amorphous SiO2 with 4.1 OH per nm², reaction O-H* + HfCp2Cl2 → O-Hf(C5H5)2Cl* + HCl (HfCp2Cl2 = dichlorobis(cyclopentadienyl)hafnium) at a full inhibitor layer of acetic acid (bound by AcOH + OH* → C2H3O2* + H2O; 3.4 per nm²), less one molecule per cell,, 1.45 nm² cell, gas at 10 Pa
functional: transition-state theory on optB88-vdW//r2SCAN+rVV10
remark: not checked against measurements; an unconfirmed saddle; one patch of a glass that a learned potential made; the separated products may be too high; the slab has a lower form; with estimated vibrations
log10 of the net rate per site in s⁻¹, ignoring competing reactions (150 °C): 0.0
log10 of the net rate per site in s⁻¹, ignoring competing reactions (250 °C): -0.4
log10 of the net rate per site in s⁻¹, ignoring competing reactions (350 °C): -0.7